Computed values

Ge9Pb (Imm2) / SCAN / computed band gap Eg: 0.0 eV